Randomly distributed substitutional Zn on Ir sites in cubic Ir [No. 225] (2.9 per 100 lattice sites) was studied in r²SCAN on PBEsol geometries, where its density of states at the Fermi level equals 0.84 states/(eV atom).

A Ga atom (with a share of the trapped electrons; neighbours O at 1.86, 1.88 and 1.96 Å; nearest metal Ga at 2.46 Å; 1.48 Å from the defect) at an O vacancy (charge 0; the missing O was bonded to 3 Ga; nearest metals Ga at 1.5 Å, Ga at 1.9 Å, Ga at 2.2 Å, Ga at 3.1 Å and Zn at 3.4 Å) in amorphous gallium zinc oxide with an atomic Ga:Zn ratio of 2:1 was studied in HSE06 on r²SCAN geometries (remark: such values missed their lab check; a learned potential made the glass; includes a lasting rearrangement of the glass), where its C_Q (e²qQ/h) of ⁷¹Ga equals -32.4 MHz and its ηQ equals 0.22.

Within transition-state theory on r²SCAN+rVV10, the reaction CBr4(g) → CBr3* + Br* (dissociative adsorption; CBr3 goes to the In atom and Br to the As atom) at two bonded surface atoms (bare In and bare As) on clean InAs (110) (1.57 nm² cell) (remark: this method missed its lab check on barriers; other bonds change too; the saddle may be that of another motion) is found to have a log rate (base 10, s⁻¹ per free site) with the gas at 1 Torr as the initial state, at 400 °C of 3.6, a log rate (base 10, s⁻¹ per free site) with the gas at 1 Torr as the initial state, at 550 °C of 3.4 and a log rate (base 10, s⁻¹ per free site) with the gas at 1 Torr as the initial state, at 700 °C of 3.2.

Within LC-ωPBE-D3(BJ)/SMD//B3LYP-D4, the Ge-Ge bond of the germanium cluster model GeH(GeH₃)(OH)-GeH₃ undergoing oxidation by H₂O₂ plus F⁻ in aqueous solution (3 further explicit waters, etchant at 1 mol/L, its parts already together, one-step oxidation) (remark: this method missed its lab check; ωB97M-V's barriers for Ge and SiGe are far above those from measured etch rates) is found to have a maximum Gibbs energy rise from the reactants or any minimum to a later transition state at 25 °C of 175.7 kJ mol⁻¹ and a per-bond log10 TST rate (rate in s⁻¹) for 1 M preassociated etchant at T = 25 °C of -18.0.

Within B3LYP-D4/C-PCM, the reaction of Si(OH)₃-OH with H₃PO₄ in water that breaks the Si-O bond (4 further explicit waters, etchant at 1 mol/L, associative path) (remark: this method missed its lab check) is found to have a rise in G at 25 °C evaluated between the same two points as the ωB97M-V barrier of 58.3 kJ mol⁻¹.

Within r²SCAN, the Be–Zn complex (Be_Ga–Zn_Ga) in wurtzite GaN [No. 186] (net spin 1 μB at charge +1 and 0 μB at charge 0) (remark: one charge is never the lowest (negative U); from an extrapolated curve; such barriers missed their lab check, and real ones can be far lower) is found to have a Marcus barrier height for electron trapping at the defect with charge +1 of 0.50 eV, an Eb,p (classical, CC diagram, q = 0 before capture) of 0.20 eV and a Marcus hole-capture barrier, q = 0 of 0.21 eV.

OH on F/Rh(111) at an F precoverage of 9.9 atoms/nm² (1.01 nm² cell) was studied in r²SCAN+rVV10//rev-vdW-DF2 (remark: the same calculation in rev-vdW-DF2 missed its lab check on clean surfaces; the slab's lower magnetic state isn't used), where its formation energy w.r.t. H₂O(g) + H₂(g) equals 0.01 eV and its ΔE_ads relative to the clean surface (positive = weaker adsorption) equals 0.19 eV.

Within r²SCAN+rVV10, the band of the bend of OH bonded to Hf and Si (the lower in wavenumber of 2 such; one mode per cell) at the reacting site before the step Hf-O-H* + SiH(NMe2)3 → Hf-O-SiH(NMe2)2* + HNMe2 (earlier: HfCl4 binds at O-H and loses Cl as HCl, then H2O replaces the grafted group's Cl with OH, releasing HCl (three times)) on α-cristobalite SiO2(101) with 4.9 single silanols per nm² (1.6 nm² cell) (remark: less sure, as it couples to atoms that were held) is found to have a participation of the named motion in the band of 63 %.

the carbon interstitial (C_i) in the vicinity of the SiO₂–4H-SiC(112̄0) interface (0.7 Å into the amorphous SiO2 from interface 2, bonded to 1 C + 1 O at charge +2, bonded to 1 O + 2 Si at charge -2) was studied in TASK (remark: one site in one model; includes a wider rearrangement of the stack; the same calculation in HSE06 missed its lab check), where its effective electron correlation energy, U_eff, of the defect in charge state +1 equals -1.21 eV and its effective electron correlation energy, U_eff, of the defect in charge state 0 equals 3.06 eV.

The C–Sn complex (C_O–Sn_Hf) in monoclinic HfO₂ [No. 14] (on the O site with 3 Hf neighbours at a mean 2.08 Å, net spin 1 μB at charge +3 and 0 μB at charge +2) was studied in HSE06 (remark: it has rearranged away from the named sites; one charge is never the lowest (negative U); the host also self-traps holes; such values missed their lab check), where its PL band width W(0 K) for hole capture by the +2 state equals 0.53 eV.

Within RPBE on rescaled r²SCAN geometries, a freestanding 1.04-nm-thick (0001)-oriented thin film of trigonal Pt-Al compound Pt₂Al₃ [No. 164] (10 atomic layers, both faces Al-terminated and cut 0.97 Å above the next Pt layer) is found to have a density of states at the Fermi level of 0.225 states/(eV atom).

the gas-phase dissociative electron attachment e⁻ + SbCl3(SMe2) → SbCl2(SMe2)⁻ (as loosely held pieces) + Cl was studied in r²SCAN-D4//ωB97X-D3(BJ) (remark: not checked against measurements; a ground state's spin is unsure), where its thermochemical reaction threshold ΔE(0 K) equals 1.75 eV.

α-Ga2O3 (R-3c) with Ta on 3.12% of the Ga sites (1.3×10²¹ cm⁻³) (periodic array of neutral dopants, at the undoped r2SCAN lattice, site symmetry 1, no spin-orbit coupling) was studied in TASK on r²SCAN geometries (remark: not checked against measurements; another form is close in energy, and other methods may prefer it; dopant states pin the Fermi level, so the carrier count is an estimate), where its spectral weight kept by the unfolded band (conduction band, at the level that 0.5 electrons per dopant would reach) equals 81 %, its share of the band on Ta (conduction band, at the level that 0.5 electrons per dopant would reach) equals 8.8 % and its share of the band on the replaced atom before doping (conduction band, at the level that 0.5 electrons per dopant would reach) equals 1.7 %.

P on Sb's site at the Sb core of the 30° Shockley partial in GaSb [F-43m] (Burgers vector 1/6⟨112⟩, line along ⟨110⟩, glide plane (111), core structure: glide set, with its core atoms paired along the line, one defect per 17.3 Å of line) was studied in HSE06 on r²SCAN geometries (remark: the same calculation in r2SCAN missed its lab check in Si; an electronic state is unsure), where its dislocation binding energy for a Fermi level 0.1 eV above the valence band maximum, positive if attractive equals 0.28 eV and its dislocation binding energy for a Fermi level 0.65 eV above the valence band maximum, positive if attractive equals 0.28 eV.

Within r²SCAN, a Zn atom (bonded to 4 O; 3.59 Å from the defect) at an O vacancy (charge 0; the missing O was bonded to 2 In and 2 Zn; nearest metals In at 1.2 Å, Zn at 2.0 Å, In at 2.5 Å, Zn at 2.7 Å and Zn at 3.6 Å) in amorphous indium zinc oxide with an atomic In:Zn ratio of 1:5 (remark: such values missed their lab check; a learned potential made the glass) is found to have a zinc-67 quadrupolar coupling C_Q of -17.5 MHz and a ηQ of 0.42.

bromine-doped ZnSe (F-43m) with a dopant concentration of 3.4×10²⁰ atoms/cm³ (1.56% of the selenium replaced) (periodic array of neutral dopants, at the undoped r2SCAN lattice, no spin-orbit coupling) was studied in r²SCAN (remark: not checked against measurements), where its dopant scattering strength for electrons 0.94 eV from the band edge at scattering vector 0.48 Å⁻¹, as rms matrix element times cell volume equals 61 eV Å³.

The Hf–H complex (Hf_La–Hᵢ) in hexagonal La₂O₃ (charge 0, at a 4-fold site of O, Cs symmetry, local vibrational mode: the 5th highest of 5, mostly of atoms other than the defect's H) was studied in r²SCAN (remark: may lie within the host's longitudinal optical band), where its fraction of the mode's kinetic energy on one O atom 2.74 Å from the defect H atom equals 0.03.

Within harmonic transition-state theory on r²SCAN+rVV10//rev-vdW-DF2, cyclo[CH(SiH₃)CHCHCHCH]* → cyclo[CH(SiH₂)CHCHCHCH]* + H* on the Si-terminated (110) surface of Mo₅Si₃ (remark: the same calculation in rev-vdW-DF2 missed its lab check on barriers; it probably has a faster way to split; no saddle was found on the path) is found to have a base-10 logarithm of the forward reaction rate constant in s⁻¹ at 200 °C of 11.0, a base-10 logarithm of the forward reaction rate constant in s⁻¹ at 300 °C of 11.5, a base-10 logarithm of the forward reaction rate constant in s⁻¹ at 400 °C of 11.8, a log10 of the backward rate constant in site⁻¹ s⁻¹ at 300 °C and unit coverages of 3.9 and a log10 of the reactive sticking probability at 300 °C of 0.0.

A freestanding 0.64-nm-thick (110)-oriented thin film of cubic hafnium nitride (HfN) [No. 225] (4 atomic layers, 300 K, current along [001]) was studied in r²SCAN (remark: not checked against measurements; magnetic here, unlike the bulk, perhaps spuriously; functionals differ widely on its moments), where its conductance per unit width in the ballistic limit equals 5.90 G₀/nm, its ballistic conductance normalised to cross-sectional area equals 0.718 ×10¹⁵ S/m², its Sharvin conductance per unit area relative to the bulk value equals 0.670, its bulk-normalized conductivity (CRTA, same τ as bulk) equals 0.419 and its relative contribution of the majority spin channel to the total ballistic conductance equals 48 %.

Within LDA, a rutile cell of 16 TiO₂ formula units in which 1 Ga and 1 P occupy Ti sites (lowest arrangement found, stress-free, space group P1, the ideal rutile cell's axes a ≤ b, single domain at 0 K and fixed strain) (remark: the same calculation in r2SCAN+rVV10 missed its lab check; the rutile cell can't hold a distortion that may lower it; the cell is polar, so this may be a frozen ferroelectric's response; undoped rutile TiO2 comes out much too soft) is found to have a minimum eigenvalue of the total (electronic + ionic) dielectric tensor of 101, a middle eigenvalue of the static dielectric tensor of 107 and a static dielectric constant εs (largest principal component) of 161.

the reaction SiIOCH(CH₂N(CH₃)₂)(CH₃)* → dmap* + SiI* on Ni/Si-terminated NiSi(010) (axes b < a < c) (dmap: 1-dimethylamino-2-propoxide) was studied in harmonic transition-state theory on r²SCAN+rVV10//rev-vdW-DF2 (remark: the same calculation in rev-vdW-DF2 missed its lab check on barriers; the saddle has no imaginary mode on a rigid slab), where its base-10 logarithm of the forward reaction rate constant in s⁻¹ at 200 °C equals 10.5, its base-10 logarithm of the forward reaction rate constant in s⁻¹ at 300 °C equals 10.7, its base-10 logarithm of the forward reaction rate constant in s⁻¹ at 400 °C equals 10.9 and its log10 of the backward rate constant in site⁻¹ s⁻¹ at 300 °C and unit coverages equals 8.0.

An O atom (bonded to 2 In, 1 Ga and 1 Zn; 3.20 Å from the defect) at an O vacancy holding two H (charge +2; as one H on metal and a hydroxyl; the missing O was bonded to 1 In, 1 Ga and 1 Zn; nearest metals Zn at 1.9 Å, Ga at 2.1 Å, In at 2.9 Å, Ga at 3.3 Å and Ga at 3.3 Å) in non-crystalline In–Ga–Zn oxide with [In]:[Ga]:[Zn] = 1:2:1 was studied in r²SCAN (remark: such values missed their lab check; a learned potential made the glass), where its ¹⁷O C_Q equals -3.53 MHz and its ηQ equals 0.52.

Within HSE06, As substituting for Al (As_Al) in cubic gallium aluminum phosphide (Ga₃AlP₄) [No. 215] (an ordered alloy) (remark: a charge may not be stable) is found to have a lower end of the stable charge-state range of -1 e.

Within HSE06, a Ga-site vacancy close to the HfO₂/GaAs(110) interface (5.0 Å into the GaAs from interface 2, the lower (110) face of GaAs against HfO2, at a site bonded to 4 As) (remark: one site in one model; one charge is only metastable; the defect moves or rebonds away from this site; this method missed its lab check) is found to have an E(+2/+1) − EV, with EV of amorphous HfO₂ of 2.75 eV and a (+2/+1) charge transition level below the CBM of amorphous HfO₂ of 2.80 eV.